At the RPBE//r2SCAN+rVV10 level, the etch step CF4(g) → CF3 (near the surface, with no covalent bond to it) + F (on 1 Ti) (CF4 breaking its C-F bond) on pristine TiC(100) surface (A = 1.21 nm² per surface cell) (remark: not checked against measurements) shows a forward activation barrier starting from the adsorbed reactant of 1.72 eV, a ΔETS (relative to the separated reactants) of 1.91 eV, a backward reaction barrier of 0.22 eV and an overall energy barrier (largest energy rise from any state to any later state) of 1.91 eV.